Calculated properties

- orthorhombic PbSnIn2Au8Sb4 [Cmmm], +1.5% [100]/[010] shear strain: MACE-MPA-0 (machine-learned potential) energy relative to the unstrained structure 0.034 meV atom⁻¹, τ_shear 0.030 GPa
- rhombohedral MoWO6 [R3m], -1.5% biaxial strain in (0001), no Poisson relaxation: DFT-PBEsol energy relative to the unstrained structure 7.250 meV atom⁻¹, mean biaxial stress (tension positive) -5.466 GPa